Computed values

According to r2SCAN+rVV10//rev-vdW-DF2, Ru(EtCp)(dmpd) adsorbed on Ru(10-15) precovered with 5.9 NH per nm² (1.69 nm² cell, dmpd: 2,4-dimethylpentadienyl) (remark: the same calculation in rev-vdW-DF2 missed its lab check on clean surfaces; the layer rearranges into a higher form than its reference, and a lower one may exist; the search may have missed a lower arrangement of the layer) has an adsorption energy (negative values indicate binding) of -2.38 eV and a change in adsorption energy relative to the clean surface (positive = weaker binding) of 2.32 eV.